Q: What does optB88-vdW give for EuVO<sub>4</sub> (I4<sub>1</sub>/amd)?
A: The Eu spin moment is 6.02 Bohr magnetons.

Q: What does r2SCAN0 give for Eu<sub>3</sub>Sb<sub>4</sub>S<sub>9</sub> (Pnma)?
A: The Eu spin moment is 6.93 Bohr magnetons.

Q: What does vdW-DF-cx give for EuPO<sub>4</sub> (P2<sub>1</sub>/c)?
A: The Eu spin moment is 6.07 Bohr magnetons.

Q: What does r2SCAN+rVV10 give for K<sub>2</sub>EuSiSe<sub>5</sub> (P2<sub>1</sub>/c)?
A: The Eu spin moment is 6.83 Bohr magnetons.